r2SCAN+rVV10 gives hydroxylated bixbyite Y<sub>2</sub>O<sub>3</sub>(111) (3.1 bridging OH/nm²) after adsorption of 2.1 HF/nm² (A = 1.94 nm² per surface cell) (remark: from a provisional projection) a mean ICOHP of the intact back bonds to Y before the modification (surface O bonded to 1 H of the added atoms) of -4.40 eV and a mean ICOHP of the intact back bonds to Y after the modification (surface O bonded to 1 H of the added atoms) of -2.38 eV.